DFT results

Task: estimate the r2SCAN+SOC result for CaLiBi (P6<sub>3</sub>/mmc) (remark: doubtful: the gap is so narrow that the bands may be crossed or inverted).
Answer: calculated smallest valence-to-conduction band gap at the same k-point 0.689 eV

Task: estimate the HSE03 result for KLiMoO<sub>4</sub> (I-4).
Answer: calculated smallest valence-to-conduction band gap at the same k-point 6.026 eV

Q: What does SCAN+rVV10 give for C2N2S2Se (Pnma) (at 1 GPa)?
A: The calculated smallest valence-to-conduction band gap at the same k-point is 2.532 eV.

Task: estimate the HSE06+D3(BJ) result for C<sub>3</sub>H<sub>9</sub>IGe (P2<sub>1</sub>/m).
Answer: calculated smallest valence-to-conduction band gap at the same k-point 5.154 eV

Q: What does vdW-DF-cx give for C<sub>6</sub>Cl<sub>4</sub>S<sub>4</sub> (P2<sub>1</sub>/c)?
A: The calculated smallest valence-to-conduction band gap at the same k-point is 1.031 eV.

Q: What does r²SCAN give for CoPSe (P21/c) (-1.2% biaxial strain in the (100) plane)?
A: The calculated smallest valence-to-conduction band gap at the same k-point is 0.859 eV.

Task: estimate the r2SCAN+D4 result for In5Ga3Se7S (P3m1).
Answer: calculated smallest valence-to-conduction band gap at the same k-point 0.931 eV

Q: What does GW (G₀W₀@HSE06) give for MgAgAlSe<sub>3</sub> (Cm)?
A: The calculated smallest valence-to-conduction band gap at the same k-point is 2.479 eV.

Q: What does HISS give for CH<sub>3</sub>F<sub>2</sub>NOS (P-1) (+1% equibiaxial strain in (100))?
A: The calculated smallest valence-to-conduction band gap at the same k-point is 7.967 eV.

Q: What does PBEsol give for BaSc<sub>2</sub>Te<sub>4</sub>O<sub>12</sub> (P-1) ([100] axis strained uniaxially by -1.2%)?
A: The calculated smallest valence-to-conduction band gap at the same k-point is 3.403 eV.

Task: estimate the HSE06 result for ZrPt<sub>4</sub>S<sub>7</sub>Se<sub>3</sub> (P3m1) (-0.8% equibiaxial strain in (0001)).
Answer: calculated smallest valence-to-conduction band gap at the same k-point 1.272 eV

Q: What does r²SCAN give for NaCu<sub>7</sub>O<sub>4</sub> (C2/m)?
A: The calculated smallest valence-to-conduction band gap at the same k-point is 1.072 eV.

Q: What does HSE06 give for Hf<sub>2</sub>SnSe<sub>6</sub> (C2/m) (strained +1.8% in shear between [010] and [100])?
A: The calculated smallest valence-to-conduction band gap at the same k-point is 1.482 eV.

Q: What does HSE06+D3 give for C6Cl4O2 (P21/c) (+1.5% biaxial strain in the (001) plane, other dimensions held)?
A: The calculated smallest valence-to-conduction band gap at the same k-point is 2.659 eV.

Q: What does r²SCAN give for BaAuBiSe<sub>3</sub> (P2<sub>1</sub>/m)?
A: The calculated smallest valence-to-conduction band gap at the same k-point is 0.670 eV.

Task: estimate the WC result for normal spinel MgAl<sub>2</sub>O<sub>4</sub> ([111] axis strained uniaxially by -0.75%).
Answer: calculated smallest valence-to-conduction band gap at the same k-point 5.310 eV

Task: estimate the r2SCAN+rVV10 result for FeC<sub>4</sub>O<sub>4</sub> (Ibam) ([100] axis strained uniaxially by -1%).
Answer: calculated smallest valence-to-conduction band gap at the same k-point 2.380 eV

Task: estimate the r2SCANh result for NaAg<sub>2</sub>AlF<sub>6</sub> (Fm-3m).
Answer: calculated smallest valence-to-conduction band gap at the same k-point 4.175 eV

Task: estimate the TASK result for MgZn<sub>3</sub>Hg<sub>2</sub>Te<sub>6</sub> (C2) (+1.6% equibiaxial strain in (001)).
Answer: calculated smallest valence-to-conduction band gap at the same k-point 1.593 eV

Task: estimate the GW (G₀W₀@LDA) result for ScF3 (Pm-3m) (-2% uniaxial strain along [110]).
Answer: calculated smallest valence-to-conduction band gap at the same k-point 11.65 eV

Q: What does r2SCAN+D3(BJ) give for C<sub>22</sub>H<sub>16</sub>N<sub>2</sub> (P2<sub>1</sub>/c)?
A: The calculated smallest valence-to-conduction band gap at the same k-point is 2.200 eV.

Q: What does N12 give for Ge<sub>4</sub>SnSTe<sub>2</sub>Se<sub>2</sub> (C2/m)?
A: The calculated smallest valence-to-conduction band gap at the same k-point is 0.248 eV.

Task: estimate the evGW0@r2SCAN result for beta-acetonitrile (C<sub>2</sub>H<sub>3</sub>N).
Answer: calculated smallest valence-to-conduction band gap at the same k-point 11.46 eV

Q: What does PBEsol0 give for CsSnI3 (Cmcm)?
A: The calculated smallest valence-to-conduction band gap at the same k-point is 3.175 eV.